When the second transition state in the aqueous cleavage of the Ga-N bond of Ga(OH)2(H2O)-NHGa(OH)2(H2O) (a cluster model of GaN) by two HF (3 further explicit waters, etchant at 1 mol/L, its parts already together, a path on which the metal first binds the new group; at this point: Ga-F forms) is calculated with B3LYP-D4/C-PCM, the Ga-N distance (bond to the leaving group) is 1.974 Å, the magnitude of the imaginary frequency is 142 cm-1, the Ga-F distance (forming bond) is 2.591 Å and the angle between the forming bond and the bond to the leaving group is 170 degrees.

We ran r2SCAN+rVV10//rev-vdW-DF2 on SiCl3I adspecies on the Si termination of TaSi2(10-12) (remark: the same calculation in rev-vdW-DF2 missed its lab check) and found that its adsorption energy (negative if bound) is -0.50 eV and its formation energy (against HCl(g), SiH4(g), HI(g) and H2(g)) is -3.64 eV.

We ran DFT (LDA) on Er:HfO2 in the antipolar Pbca phase, 18.8 cation% Er, with compensating V_O on 4.69% of O sites (zero stress, one Hf26Er6O61 special quasirandom structure (SQS)) (remark: not checked against measurements; a more distorted form of the stress-free antipolar phase is lower) and found that its shortest edge of the pseudocubic cell is 5.019 Å, its middle edge of the pseudocubic cell is 5.068 Å and its longest edge of the pseudocubic cell is 5.188 Å.

When manganese diffusing by the vacancy mechanism in dititanium nitride (Ti2N) in No. 136 (Ti sublattice, paired with V_Ti, rich limits at the elemental references or the onset of spontaneous vacancy formation, other compounds not considered) is calculated with RPBE on r2SCAN geometries (remark: the same calculation in r2SCAN missed its lab check; diffusion in real samples may be far faster), the activation energy of diffusion with equilibrium vacancies (Ti-rich) is 5.35 eV and the activation energy of diffusion with equilibrium vacancies (N-rich) is 3.57 eV.

We ran CCSD(T)//ωB97X-D3(BJ) on the gas-phase ion-pair formation e⁻ + CFBr2I → CFBrI⁺ + Br⁻ + e⁻ (remark: not checked against measurements) and found that its thermochemical threshold energy at 0 K is 7.02 eV.

We ran rev-vdW-DF2//r2SCAN+rVV10 on aniline adsorbed on Si(100)-(2×1), with one Cl on each dimer atom (coverage 0.85 per nm², intact) (remark: not checked against measurements) and found that its adsorption energy (negative if bound) is -0.35 eV.

When the gas-phase electron–GeHBr3 collision process yielding the GeBr3⁺ fragment ion, a neutral H atom and 2 free electrons is calculated with PBE0-D3(BJ)//ωB97X-D3(BJ) (remark: not checked against measurements), the thermochemical threshold energy at 0 K is 11.13 eV.

We ran ωB97M-V//ωB97X-D3(BJ) on gaseous GaH(NMe2) (name: (dimethylamido)hydridogallium) and found that its Ga 4p share of the orbital emptied by vertical ionization is 44 %, its Ga 4s share of the orbital emptied by vertical ionization is 26 %, its H 1s share of the orbital emptied by vertical ionization is 14 %, its N 2p share of the orbital emptied by vertical ionization is 5 %, its share of the orbital emptied by vertical ionization that lies outside the free atoms' occupied shells is 7 % and its root-mean-square radius of the orbital emptied by vertical ionization is 1.7 Å.

When a Ga atom (neighbours O at 1.88, 1.89, 1.90 and 2.04 Å; nearest metal Zn at 3.01 Å; 1.94 Å from the defect) at an O vacancy (charge +1; the missing O was bonded to 1 In, 2 Ga and 1 Zn; nearest metals Ga at 1.8 Å, Ga at 1.9 Å, In at 2.7 Å, Zn at 2.9 Å and Zn at 3.7 Å) in amorphous InGaZnO4 of low density (5.24 g/cm³) is calculated with LAK on r2SCAN geometries (remark: not checked against measurements; a learned potential made the glass; the isotropic part lacks core polarization; this form is never the stable one in HSE06), the isotropic ⁶⁹Ga hyperfine coupling is 172 MHz, the principal ⁶⁹Ga hyperfine value (smallest in size) is 151 MHz, the principal ⁶⁹Ga hyperfine value (middle in size) is 154 MHz and the principal ⁶⁹Ga hyperfine value (largest in size) is 211 MHz.

When V_O in amorphous In-Ga-Zn-O (In:Ga:Zn = 1:1:4 at. ratio) (number of atoms: 156, sample index: 1, Fermi level: CBM, reference: ½O2) is calculated with DFT (r2SCAN) (remark: a learned potential made the glass; not checked against measurements), the formation energy at the most stable site (charge +2) is 2.00 eV and the formation energy at the most stable site (charge 0) is 2.48 eV.

We ran r2SCAN + a Boltzmann size-effect model on L12 Cu3Pd in No. 221 (single-crystalline, (110) top surface, in-plane current with I ⟂ [001], specularity parameter p = 0 at all surfaces) (remark: not checked against measurements; its bulk resistivity comes from a calculation that missed its lab check) and found that its thin-film resistivity at 295 K (5 nm thick) is 13.2 μΩ cm, its thin-film resistivity at 295 K (10 nm thick) is 8.06 μΩ cm and its thin-film resistivity at 295 K (20 nm thick) is 5.36 μΩ cm.

When w-AlN with 33.3% Sc on the cation sublattice, ordered as complete columns parallel to c (Al32Sc16N48 periodic cell, no epitaxial constraint, relaxed lattice) is calculated with hybrid DFT (HSE06), the static permittivity perpendicular to c (at fixed strain) is 9.28 and the static permittivity along c (at fixed strain) is 12.42.

We ran DFT (r2SCAN) on (Sr, Sn)-codoped w-AlN with Sr on 4.17% and Sn on 4.17% of cation sites (zero stress, one Al44Sr2Sn2N48 special quasirandom structure (SQS)) (remark: the same calculation in r2SCAN+rVV10 missed its lab check) and found that its optical permittivity perpendicular to c is 4.41 and its optical permittivity along c is 4.58.

We ran HSE06 ΔSCF on an O atom (bonded to 2 Si at 1.60 to 1.62 Å with an angle of 149°; 4.3 Å from the defect's centre; 4.2 Å into the amorphous SiO2 from the interface) at interstitial H (charge -1; 5.3 Å into the amorphous SiO2 from the interface) in a stack of SiO2 on Si(001) under 1.5% biaxial tension (remark: atoms' shifts narrowly missed their lab check; one small model of the interface) and found that its core-level O 1s binding-energy shift (relative to the same atom without the defect) is -0.53 eV.

We ran HSE06 on r2SCAN geometries on a Zn atom (neighbours O at 1.92, 1.96, 2.03 and 2.49 Å; nearest metal Ga at 2.82 Å; 1.78 Å from the defect) at an O vacancy (charge +1; the missing O was bonded to 1 In, 1 Ga and 2 Zn; nearest metals Ga at 1.6 Å, Zn at 1.8 Å, In at 2.6 Å, Zn at 2.8 Å and Ga at 3.4 Å) in amorphous In-Ga-Zn oxide (In:Ga:Zn = 1:3:2) (remark: a learned potential made the glass; this form is never the stable one in HSE06) and found that its net s spin on the atom (in its PAW sphere) is 0.019 electrons, its net p spin on the atom (in its PAW sphere) is 0.023 electrons and its net d spin on the atom (in its PAW sphere) is 0.008 electrons.

We ran LDA on r2SCAN geometries on the I3 stacking fault, also called T2, on the (0001) plane in zirconium (Zr) in No. 194 (remark: not checked against measurements) and found that its fault energy is 325 mJ/m².

We ran harmonic transition-state theory on rev-vdW-DF2 on the reaction AlH(Me-amd)* → AlH* + Me-amd* on Al-terminated RuAl(100) (Me-amd: N,N'-dimethylacetamidinate) (remark: this method missed its lab check on barriers) and found that its log10 of the forward rate constant in s⁻¹ (200 °C) is 11.0, its log10 of the forward rate constant in s⁻¹ (300 °C) is 11.3, its log10 of the forward rate constant in s⁻¹ (400 °C) is 11.6 and its log10 of the backward rate constant in s⁻¹ (300 °C, per site at unit coverages) is 10.1.

When the aqueous half-reaction [VF(H2O)5]²⁺ + e⁻ ⇌ [VF(H2O)5]⁺ is calculated with ωB97M-V/SMD//B3LYP-D4 with no outer waters and a literature proton hydration energy (remark: this method missed its lab check; the method's mean absolute error on like measurements is 0.49 V), the standard reduction potential vs SHE is 0.00 V.

We ran r2SCAN + T-matrix and Boltzmann transport on a fluorine interstitial defect in β-gallium oxide in No. 12 (q = -1, w/o free-carrier scattering, directional avg.) (remark: this method missed its lab check on dopants that give free carriers; the defect's scattering is probably a little low) and found that its lattice thermal conductivity at 300 K (1e17 defects/cm³) is 18.7 W/(m K), its lattice thermal conductivity at 300 K (1e18 defects/cm³) is 18.7 W/(m K), its lattice thermal conductivity at 300 K (1e19 defects/cm³) is 18.4 W/(m K), its lattice thermal conductivity at 300 K (1e20 defects/cm³) is 16.2 W/(m K) and its lattice thermal conductivity at 300 K (1e21 defects/cm³) is 9.90 W/(m K).

When an M-phase (P21/c) HfO2 (111) film with 5 layers of metal ions and vacuum on both sides (surface excess of 1 O per 49 Å² on each side, as peroxo species) is calculated with r2SCAN+rVV10 (remark: not checked against measurements), the spacing between cation layers 1 and 2 (counted from the surface, mean of both faces) is 2.805 Å and the spacing between cation layers 2 and 3 (counted from the surface, mean of both faces) is 2.820 Å.

When a vacuum-separated ZrO2 (010) slab containing 6 cation planes and constructed from the non-centrosymmetric orthorhombic structure (space group Pca2_1) (polar axis along c, 2 O per surface replaced by 2 F each, per 27 Å² cell) is calculated with r2SCAN+rVV10 (remark: not checked against measurements; it may have no barrier to the lower form; only metastable; the k-mesh can miss a band edge), the ionisation energy (face with the higher vacuum level) is 9.65 eV, the ionisation energy (face with the lower vacuum level) is 7.83 eV, the electron affinity (face with the higher vacuum level) is 5.35 eV, the electron affinity (face with the lower vacuum level) is 3.54 eV and the calculated band gap (counting any surface states) is 4.3 eV.

When Ge on Si's site next to a vacancy of N in β-Si3N4 in P63/m (on the N site with 3 Si neighbours at a mean 1.74 Å, net spin 1 μB at charge -2 and 0 μB at charge -3, in a metastable form at charge -3) is calculated with DFT (r2SCAN) (remark: this method missed its lab check), the transition level above valence band (-2/-3) is 4.25 eV and the transition level below conduction band (-2/-3) is 0.73 eV.

We ran DFT (r2SCAN) on an O atom (bonded to 1 In, 1 Ga and 1 Zn; 3.42 Å from the defect) at interstitial H (charge +1; as a hydroxyl; nearest metals Zn at 2.2 Å, Ga at 2.5 Å, Ga at 2.8 Å, Zn at 2.8 Å and In at 3.0 Å) in amorphous mixed oxide of indium, gallium and zinc in the atomic proportions 3:1:2 (remark: such values missed their lab check; a learned potential made the glass) and found that its quadrupole coupling C_Q of ¹⁷O is 5.82 MHz and its field-gradient asymmetry η is 0.77.

We ran transition-state theory on r2SCAN+rVV10 on TiCl4 adsorbed on a full inhibitor layer of acetylacetone (enol) (bound by Hacac → C5H7O2* + ½ H2; 2.5 per nm²) on pristine Ru(0001) (in-plane cell area 1.57 nm², pressure of the gas 10 Pa) (remark: not checked against measurements; with estimated vibrations) and found that its log10 of the equilibrium fractional coverage by the intact molecule, ignoring reactions (250 °C) is -5.3.